Within PET-OMat-S (machine-learned potential), RhAl5 (space group P4/mmm) is found to have a G_VRH of 35.29 GPa, a VRH Young's modulus of 94.01 GPa, a C11 of 172.3 GPa, a C12 of 54.86 GPa, a C13 of 60.43 GPa and a C33 of 144.5 GPa.